monoclinic KTeOF₃ in P2₁ by r²SCAN -> average K Bader charge 0.90 e, average Te Bader charge 2.54 e, average O Bader charge -1.20 e, average F Bader charge -0.75 e
rhombohedral LaYPd₄Sn₂ in R3̄m by r²SCAN -> average La Bader charge 1.58 e, average Y Bader charge 1.74 e, average Pd Bader charge -0.87 e, average Sn Bader charge 0.09 e
tetragonal Pd₄Pt₄Al in I4/mmm by r²SCAN -> average Pd Bader charge -0.06 e, average Pt Bader charge -0.48 e, average Al Bader charge 2.16 e
rhombohedral Ti₂SnP in R3m by r²SCAN -> average Ti Bader charge 1.30 e, average Sn Bader charge -0.86 e, average P Bader charge -1.74 e